| compound | symmetry | method | remark | K_0 [GPa] |
|---|---|---|---|---|
| tetragonal Ga2SeSi | I-42d, no. 122 | PET-OMat-S (machine-learned potential) | - | 55 |
| monoclinic Y2Co2IrRh intermetallic | C2/m, no. 12 | PBEsol | not the ground state | 154 |
| cubic TiNb2Mo intermetallic | Fm-3m, no. 225 | PBEsol | - | 186 |
| CsGeSbBr6 | P312 | PBEsol | - | 12 |
| tetragonal WMo4Rh5 intermetallic | P4/mmm, no. 123 | PET-OMAD-S (machine-learned potential) | - | 265 |
| trigonal TiNbMn4 intermetallic | P-3m1, no. 164 | r2SCAN | doubtful: the cells may be in different spin or electronic states, so their differences needn't come from the stated change | 250 |
| rhombohedral CGe5Si4Sn2 | R3, no. 146 | PET-OMat-S (machine-learned potential) | - | 68 |
| rhombohedral gallium bismuth telluride (GaBiTe2) | R-3m, no. 166 | PBEsol | - | 39 |
| triclinic AgGeP3Si | P1, no. 1 | PET-OMAD-S (machine-learned potential) | - | 85 |
| triclinic BH3Na | P-1, no. 2 | PET-OMAD-S (machine-learned potential) | - | 24 |
| monoclinic AgO2Sb | P2_1/m, no. 11 | PBEsol | - | 27 |
| rhombohedral Mn2Fe5Co intermetallic | R3m, no. 160 | PET-OMat-S (machine-learned potential) | - | 98 |
| monoclinic palladium selenide (Pd5Se4) | P2_1/c, no. 14 | PET-OMAD-S (machine-learned potential) | - | 118 |
| monoclinic GaGeNSr2 | P2_1/m, no. 11 | PBEsol | - | 53 |
| VIrRh4 | Cmmm | MACE-MPA-0 (machine-learned potential) | - | 281 |
| tetragonal tantalum niobium germanide (Ta2NbGe2) | P4/mbm, no. 127 | PBEsol | - | 202 |
| rhombohedral C3NTi2Zr2 | R-3m, no. 166 | PET-OMAD-S (machine-learned potential) | - | 231 |
| cubic ScHfIrPd intermetallic | F-43m, no. 216 | PBEsol | - | 173 |
| rhombohedral Sc4AgZn2Al intermetallic | R-3m, no. 166 | PET-MAD-S 1.6 (machine-learned potential) | - | 74 |
| triclinic Au4C6SSe5 | P1, no. 1 | PET-OMAD-S (machine-learned potential) | - | 25 |
| triclinic Au2Cs4Cu2SSe2Te | P1, no. 1 | r2SCAN | - | 15 |
| Ta5Pt3 | Cmmm | MACE-MPA-0 (machine-learned potential) | - | 228 |
| monoclinic calcium magnesium carbide (Ca3MgC6) | Pm, no. 6 | HSE06 | - | 68 |
| rhombohedral CoNi2Cu5 intermetallic | R3m, no. 160 | PET-OMat-S (machine-learned potential) | - | 163 |
| triclinic CdMgS2Se4Zn4 | P1, no. 1 | r2SCAN | - | 63 |
| triclinic Al2Ga2S2SeTe3 | P1, no. 1 | PBEsol | - | 27 |
| monoclinic Ca2InLaS3Se | Pm, no. 6 | PBEsol | - | 51 |
| MnCoNi2 | P4/mmm | PET-OMat-S (machine-learned potential) | - | 156 |
| tetragonal cadmium mercury zinc telluride (Cd2Hg2ZnTe5) | I-4m2, no. 119 | PBEsol | - | 43 |
| orthorhombic Ni3AgCu4 intermetallic | Pmm2, no. 25 | PBEsol | - | 180 |
| tetragonal Ta8NiPt3 intermetallic | P422, no. 89 | PET-OMat-S (machine-learned potential) | - | 224 |
| monoclinic Sr3MgIn2 intermetallic | P2/m, no. 10 | MACE-MPA-0 (machine-learned potential) | - | 25 |